Simulation summary

| crystal | case | method | result |
|---|---|---|---|
| first intermediate in the aqueous cleavage of the Si-Ge bond of Si(OSiH3)2(GeH3)-GeH3 (a cluster model of SiGe under its native oxide) by HF2⁻ | 3 further explicit waters, etchant at 1 mol/L, associative path; at this point: adduct | B3LYP-D4/C-PCM | length of the Si–Ge bond to the leaving group 2.406 angstrom; new Si–F bond length 1.841 angstrom; bond angle between the newly attached and departing groups 89 deg |
| second transition state in the aqueous oxidation of the Si-Ge bond of SiH(GeH3)(OH)-GeH3 (a cluster model of SiGe) by peracetic acid | 3 further explicit waters, etchant at 1 mol/L, multistep oxidation; at this point: 2 H transfers | B3LYP-D4/C-PCM | length of the Si–Ge bond to the leaving group 2.400 angstrom; magnitude of the imaginary wavenumber 345 cm-1 |
| second transition state in the aqueous cleavage of the Si-Ge bond of Si(GeH3)(OH)2-GeH3 (a cluster model of SiGe) by OH⁻ with N(CH3)4⁺ | 3 further explicit waters, etchant at 1 mol/L, its parts already together, associative path; at this point: Si-Ge breaks | B3LYP-D4/C-PCM | length of the Si–Ge bond to the leaving group 2.997 angstrom; magnitude of the imaginary wavenumber 90 cm-1 |
| intermediate formed during Si–Ge scission of the SiGe model cluster Si(GeH$_{3}$)(OH)$_{2}$-GeH$_{3}$ by aqueous HCl | 3 further explicit waters, etchant at 1 mol/L, its parts already together, direct path with no adduct; at this point: with the bond broken and a new group on the center | B3LYP-D4/C-PCM | length of the Si–Ge bond to the leaving group 4.546 angstrom; new Si–Cl bond length 2.102 angstrom; bond angle between the newly attached and departing groups 67 deg |
| the intermediate in the aqueous cleavage of the Si-Ge bond of SiH(GeH3)(OH)-GeH3 (a cluster model of SiGe) by water | 3 further explicit waters, in pure water, direct path with no adduct; at this point: with the bond broken and a new group on the center | B3LYP-D4/C-PCM | length of the Si–Ge bond to the leaving group 4.106 angstrom |
| third transition state in the aqueous cleavage of the Si-Ge bond of Si(GeH3)(OH)2-GeH3 (a cluster model of SiGe) by F⁻ with NH4⁺ | 3 further explicit waters, etchant at 1 mol/L, its parts already together, associative path; at this point: H transfer | B3LYP-D4/C-PCM | length of the Si–Ge bond to the leaving group 4.069 angstrom; magnitude of the imaginary wavenumber 1302 cm-1 |
| fourth transition state in the aqueous cleavage of the Si-Ge bond of Si(GeH3)2(OH)-GeH3 (a cluster model of SiGe) by water | 3 further explicit waters, in pure water, associative path; at this point: H transfer | B3LYP-D4/C-PCM | length of the Si–Ge bond to the leaving group 4.566 angstrom; magnitude of the imaginary wavenumber 748 cm-1 |
| first reaction intermediate formed when HF breaks the Si-Ge bond of Si(GeH$_{3}$)$_{3}$-GeH$_{3}$ (a model cluster for SiGe) in water | 3 further explicit waters, etchant at 1 mol/L, associative path; at this point: adduct | B3LYP-D4/C-PCM | length of the Si–Ge bond to the leaving group 2.398 angstrom; new Si–F bond length 1.913 angstrom; bond angle between the newly attached and departing groups 90 deg |
| first transition state in the aqueous oxidation of the Si-Ge bond of SiH2(OH)-Ge(GeH3)3 (a cluster model of SiGe) by HO2⁻ | 3 further explicit waters, etchant at 1 mol/L, multistep oxidation; at this point: Si-O forms | B3LYP-D4/C-PCM | length of the Si–Ge bond to the leaving group 2.396 angstrom; magnitude of the imaginary wavenumber 75 cm-1; d(Si–O) of the forming bond 2.332 angstrom; angle between the forming bond and the leaving-group bond 83 deg |
| second transition state in the aqueous oxidation of the Si-Ge bond of SiH(OH)2-GeH3 (a cluster model of SiGe) by HO2⁻ | 3 further explicit waters, etchant at 1 mol/L, multistep oxidation; at this point: Ge-O forms, Si-Ge breaks, O-O breaks and H transfer | B3LYP-D4/C-PCM | length of the Si–Ge bond to the leaving group 2.607 angstrom; magnitude of the imaginary wavenumber 402 cm-1 |